Calculated properties

- LiCa2SiN3 in P21/c, monoclinic, electrons as charge carriers: HSE06 + SOC thermopower S with 1e+18 carriers/cm³ at 900 K -702 uV/K, thermopower S with 1e+19 carriers/cm³ at 900 K -504 uV/K, thermopower S with 1e+20 carriers/cm³ at 900 K -312 uV/K, thermopower S with 1e+21 carriers/cm³ at 900 K -143 uV/K
- Sr3Ga3SbSi2O14 in P321, trigonal: r²SCAN percent expansion of the a axis for 1% volume expansion 0.39, percent expansion of the c axis for 1% volume expansion 0.23
- Ba4Lu6O13 in Iba2: r²SCAN largest ω_LO among the polar modes 746 1/cm
- Cu2NiMn3O8 in R-3m, rhombohedral: r2SCAN+U avg. on-site spring constant k of Cu 99 N/m, avg. on-site spring constant k of Ni 229 N/m, avg. on-site spring constant k of Mn 379 N/m, avg. on-site spring constant k of O 189 N/m
- GdTi2O5 in Pbam: r2SCAN+U and HSE06 frequency of the most intense IR-active phonon 445 1/cm, intensity of the strongest IR band 1890 km/mol, IR intensity summed over all modes 8941 km/mol, largest ω_LO among the polar modes 845 1/cm
- skutterudite rhodium triphosphide, hole carriers: HSE06 + SOC thermopower S with 1e+18 carriers/cm³ at 900 K 5 uV/K, thermopower S with 1e+19 carriers/cm³ at 900 K 12 uV/K, thermopower S with 1e+20 carriers/cm³ at 900 K 53 uV/K
- Ag2GaAlSe4 in I-4, tetragonal: r²SCAN Fröhlich effective mass for holes 0.59 m0, Fröhlich effective mass for electrons 0.14 m0
- Pb3Mg3(TeO6)(PO4)2 in P321, trigonal, hole carriers: r2SCAN + SOC maximum power factor per unit relaxation time (PF/τ) at 300 K 7.3 ×10¹⁰ W/(m K² s), maximum power factor per unit relaxation time (PF/τ) at 600 K 9.8 ×10¹⁰ W/(m K² s), maximum power factor per unit relaxation time (PF/τ) at 900 K 9.8 ×10¹⁰ W/(m K² s)
- Lu2ZrO5 in Cmcm, orthorhombic: r²SCAN RMS atomic displacement (O, a axis, 298 K) 0.100 angstrom, √⟨u_b²⟩ of O at 298 K 0.076 angstrom, square root of the c-axis mean-square displacement (MSD) of O at 298 K 0.072 angstrom
- Mn2TiTe6 in C2/m, monoclinic: r2SCAN+rVV10 formation energy -0.52 eV per atom
- Pt2NiGe in I4/mcm, tetragonal: r²SCAN magnetic moment per atom 0.00 μ_B/atom
- Ag(O2)F in Cmcm, orthorhombic: r2SCAN+rVV10 and HSE06 electronic part of the relative permittivity (ε_el) 3.34, ionic dielectric constant 3.89, refractive index n 1.83, double refraction 0.168, below-bandgap Fresnel reflectance 0.086, electronic contribution to the polarizability 5.43 Å³ per formula unit